DFT results

Formula & Space group & Case & Theory & Remark & Result \\
\hline
Mo₂C & R3̄m, rhombohedral & - & r2SCAN & - & temperature coefficient of resistivity at room temperature 0.41 % per K; resistivity ρ at T = 77 K 1.5 uOhm cm; resistivity of a 8 nm nanowire along the most favorable of the three axes at room temperature 22 uOhm cm; current-weighted electron mean free path at room temperature 6.0 nm; Drude scattering time τ at room temperature 9.1 fs; electronic thermal conductivity from the Wiedemann–Franz law at room temperature 51 W/(m K) \\
TbAsO4 & I41/amd & - & r2SCAN & - & αe 1.98; electron polaron binding energy 124 meV; e⁻ polaron eff. mass 0.67 m_e; average energy of the polar longitudinal-optic modes 61 meV \\
TiAg₂BaF₈ & P2/m, monoclinic & n-type conduction & r²SCAN with spin–orbit coupling & The electrons are so heavy that they may hop rather than move in bands, which the calculation assumes & thermoelectric power at 900 K and a carrier density of 1e+18 cm⁻³ -834 uV/K; thermoelectric power at 900 K and a carrier density of 1e+19 cm⁻³ -636 uV/K; thermoelectric power at 900 K and a carrier density of 1e+20 cm⁻³ -438 uV/K; thermoelectric power at 900 K and a carrier density of 1e+21 cm⁻³ -240 uV/K \\
Ca2Pt2Ge & C2/c & - & r2SCAN & without LO-TO splitting & maximum zone-center phonon frequency (no LO-TO splitting) 230 1/cm \\